r2SCAN+rVV10 run on clean Co(0001) surface after uptake of 1.6 Cl atoms/nm², cell area 0.63 nm² (remark: from a provisional projection) finished: mean ICOHP of the intact back bonds to Co before the modification (surface Co bonded to 1 Cl of the added atoms) = -1.26 eV, mean ICOHP of the intact back bonds to Co after the modification (surface Co bonded to 1 Cl of the added atoms) = -1.16 eV
r2SCAN+rVV10 run on initially bare CoSi2(111), ending in a Si-Co-Si trilayer, after adsorbing 8.2 Cl per nm², 1.10 nm² cell (remark: from a provisional projection) finished: mean ICOHP of the intact back bonds to Co before the modification (surface Si bonded to 1 Cl of the added atoms) = -2.43 eV, mean ICOHP of the intact back bonds to Co after the modification (surface Si bonded to 1 Cl of the added atoms) = -1.72 eV